{"formula": "PbNpBO6", "sg": "#5", "xc": "r2SCAN", "mean atomic volume [Å³/atom]": 13.5}
{"formula": "LaPdPtGa2", "sg": "P4/nmm", "xc": "r2SCAN", "interband part of Im ε(ω) at a photon energy of 0.5 eV": 72, "interband part of Im ε(ω) at a photon energy of 0.75 eV": 57, "interband part of Im ε(ω) at a photon energy of 1 eV": 45, "interband part of Im ε(ω) at a photon energy of 1.25 eV": 26, "interband part of Im ε(ω) at a photon energy of 1.5 eV": 17, "interband part of Im ε(ω) at a photon energy of 2 eV": 12}